Simulation summary

1. SiH2Cl2 at the Si-terminated (111) surface of CoSi2 precovered by 1.3 iPr-amd per nm², 1.49 nm² cell, iPr-amd: N,N'-diisopropylacetamidinate: rev-vdW-DF2 d_max(Cl-Si) within the adsorbate 2.06 angstrom, r(Si–H) within the adsorbate 1.48 angstrom